Calculated properties

In experiments on unstrained CoPd (phase not stated), the saturation moment per atom is 1.16 μB.
Task: estimate the DFT-PBE result for CoPd [Pm3̄m] (cell parameters taken from CoFe).
Answer: net magnetic moment μ 1.08 μB/atom

Task: estimate the DFT-PBE result for FePb₂TaO₆ [C2/m] (remark: doubtful).
Answer: orientationally averaged effective hole mass (harmonic average) 0.800 mₑ

Experiment gives FeBr2 (P-3m1) an ordered moment of 4.2 μB (for Fe, 4.2 K).
Q: What does r²SCAN+rVV10 give for CdI2-type iron dibromide?
A: The density of states within about 0.2 eV of the Fermi energy is 0.812 states/eV per atom, the Fermi velocity averaged over the Fermi surface is 1.586 10⁵ m/s, the spin polarization near the Fermi level is -100 % and the largest local magnetic moment (spin contribution) is 3.577 Bohr magnetons.

Task: estimate the DFT-PBEsol result for FeAlO3 [R32] (remark: not the ground state).
Answer: heat of formation -2.06 eV per atom